| Compound | Space group | Case | Functional | Result |
|---|---|---|---|---|
| B2 Ta1 | Pmmn, no. 59 | - | r²SCAN+SOC | average DOS within approximately ±0.2 eV of the Fermi level 0.442 states/eV per atom |
| Ge1 Hf1 S2 | R$\bar{3}$m, no. 166 | fixed HfSnS$_2$ cell | rev-vdW-DF2 | average DOS within approximately ±0.2 eV of the Fermi level 0.466 states/eV per atom; mean carrier speed at the Fermi energy 6.180 10⁵ m/s |
| As2 Cd1 Pb1 | P$\bar{4}$m2, no. 115 | - | DFT (LDA) | average DOS within approximately ±0.2 eV of the Fermi level 0.146 states/eV per atom; Hill-averaged shear modulus G$_H$ 19.36 GPa; modulus of elasticity (Hill average) 51.98 GPa; elastic modulus C$_{11}$ 83.48 GPa; elastic modulus C$_{12}$ 35.88 GPa; elastic modulus C$_{13}$ 46.73 GPa |
| Ga1 Nb1 | Cmcm, no. 63 | - | PBEsol+SOC | average DOS within approximately ±0.2 eV of the Fermi level 0.270 states/eV per atom |